| formula | symmetry | case | theory | remark | result |
|---|---|---|---|---|---|
| tetragonal zirconium titanium vanadium nitride (Zr2TiVN4) | I4/mmm | - | mBEEF | not the ground state; doubtful: it includes the strain energy of another functional's geometry | formation energy per atom -1.65 eV/atom |
| trigonal intermetallic CaScLi2Ga2 | P-3m1 | cell parameters taken from CaScCu2Ga2 | DFT-r2SCAN | - | near-Fermi-level density of states (DOS, window half-width ≈ 0.2 eV) 0.534 states/eV per atom |
| trigonal BaIrGeO6 | P312 | - | MACE-MPA-0 (machine-learned potential) | not the ground state | G_H 30.79 GPa; modulus of elasticity (Hill average) 82.56 GPa; elastic constant C11 156.7 GPa; elastic constant C12 83.48 GPa; elastic constant C13 53.97 GPa; elastic constant C33 107.2 GPa |
| HfZr2SSe5 | P3m1 | - | rVV10 | - | m_e* 0.48 m₀ |
| Ta2CuAl5 | P4/mmm | - | PET-OMAD-S (machine-learned potential) | - | G_H 79.01 GPa; modulus of elasticity (Hill average) 196.0 GPa; elastic constant C11 202.3 GPa; elastic constant C12 123.1 GPa; elastic constant C13 64.16 GPa; elastic constant C33 227.6 GPa |
| tetragonal intermetallic Mg4PtCu | I422 | - | BLYP | - | formation energy per atom -0.52 eV/atom |
| Ag2CuZn | C2/m | - | DFT-HSE06 | - | atomic volume 15.6 Å³/atom |
| trigonal intermetallic RuPt | P-3m1 | - | PET-OMat-S (machine-learned potential) | - | atomic volume 14.7 Å³/atom |